Computed values

TaPdTe4 (Cm), -0.5% equibiaxial strain in (100); MGGAC; density of states within about 0.2 eV of the Fermi energy 0.552 states/eV per atom
LaYAl2 (Amm2); vdW-DF-cx; density of states within about 0.2 eV of the Fermi energy 1.038 states/eV per atom; mean Fermi speed 2.798 10⁵ m/s
Y4PtGa3 (Imm2); optB88-vdW; density of states within about 0.2 eV of the Fermi energy 0.742 states/eV per atom
FeCo3N (Pm-3m), +1.2% uniaxial deformation along [110]; SCAN; density of states within about 0.2 eV of the Fermi energy 0.589 states/eV per atom; spin polarization near E_F -73.53 %; maximum local spin moment 3.225 μ_B
ZnNi5 (Cmmm), +3% uniaxial deformation along [100]; r2SCAN; density of states within about 0.2 eV of the Fermi energy 0.964 states/eV per atom; spin polarization near E_F -61.48 %; maximum local spin moment 0.567 μ_B
ordered W0.5Mo0.5N (R-3m); LDA; density of states within about 0.2 eV of the Fermi energy 0.750 states/eV per atom; mean Fermi speed 4.974 10⁵ m/s
HfPdNi2Si4 (Pm), +2.4% uniaxial deformation along [001]; HSE06; density of states within about 0.2 eV of the Fermi energy 0.316 states/eV per atom
VNi5 (Cmmm), -3% uniaxial strain along [001]; PBEsol; density of states within about 0.2 eV of the Fermi energy 1.083 states/eV per atom; elastic strain energy 5.506 meV/atom; uniaxial stress (tension positive) -5.342 GPa
Ta3Ru3Cu4 (P3m1); LDA; density of states within about 0.2 eV of the Fermi energy 0.925 states/eV per atom
AgCu4Sn (F-43m); LDA; density of states within about 0.2 eV of the Fermi energy 0.366 states/eV per atom
La2MnCo3P4 (P-4m2), on the lattice of La2MnIr3P4; r2SCAN; density of states within about 0.2 eV of the Fermi energy 0.584 states/eV per atom; spin polarization near E_F -38.45 %; maximum local spin moment 3.810 μ_B
VNi2Ge (I4/mmm); LDA; density of states within about 0.2 eV of the Fermi energy 1.134 states/eV per atom; mean Fermi speed 1.715 10⁵ m/s; spin polarization near E_F 32.29 %; maximum local spin moment 0.516 μ_B
TaMnPd6 (P4/mmm), at 10 GPa; HSE12; density of states within about 0.2 eV of the Fermi energy 0.159 states/eV per atom; spin polarization near E_F 19.89 %; Voigt–Reuss–Hill shear modulus 105.6 GPa; Young's modulus (Voigt–Reuss–Hill average) 275.0 GPa; elastic stiffness constant C11 340.9 GPa; elastic stiffness constant C12 175.9 GPa
ε-Cu3Sn (Pmmn); LDA; density of states within about 0.2 eV of the Fermi energy 0.264 states/eV per atom
Nb3B2 (P4/mbm), +3% uniaxial deformation along [110]; LAK; density of states within about 0.2 eV of the Fermi energy 0.251 states/eV per atom
SnSi2C3 (P3m1); rev-vdW-DF2; density of states within about 0.2 eV of the Fermi energy 0.266 states/eV per atom
MgSnB4 (P6/mmm); PBEsol; density of states within about 0.2 eV of the Fermi energy 0.265 states/eV per atom; Voigt–Reuss–Hill shear modulus 68.03 GPa; Young's modulus (Voigt–Reuss–Hill average) 171.8 GPa; elastic stiffness constant C11 376.2 GPa; elastic stiffness constant C12 62.17 GPa; elastic stiffness constant C13 80.23 GPa
CuW3 (Immm); MS0; density of states within about 0.2 eV of the Fermi energy 0.665 states/eV per atom; mean Fermi speed 4.040 10⁵ m/s
Mn2IrCo2PdGa2 (P-4m2), pressure: 8 GPa; PBEsol; density of states within about 0.2 eV of the Fermi energy 0.408 states/eV per atom; spin polarization near E_F 50.16 %; maximum local spin moment 3.075 μ_B
TiV2CrN4 (Cmmm); MS-B86bl; density of states within about 0.2 eV of the Fermi energy 0.659 states/eV per atom; spin polarization near E_F 43.69 %; maximum local spin moment 2.497 μ_B
CrAu7 (P4/mmm); r2SCAN; density of states within about 0.2 eV of the Fermi energy 0.274 states/eV per atom; spin polarization near E_F -10.59 %; maximum local spin moment 3.950 μ_B
Ba2Au3Sn4As (P-4m2); r2SCAN+SOC; density of states within about 0.2 eV of the Fermi energy 0.396 states/eV per atom
DyTi2InGa3 (Fmm2), strained +1.8% in shear between [001] and [010]; PBEsol; density of states within about 0.2 eV of the Fermi energy 1.770 states/eV per atom; spin polarization near E_F -54.23 %; maximum local spin moment 4.711 μ_B; shear stress component 0.602 GPa
CuO (copper(II) oxide) (Cmce), strained +0.75% in shear between [010] and [100]; LDA; density of states within about 0.2 eV of the Fermi energy 0.830 states/eV per atom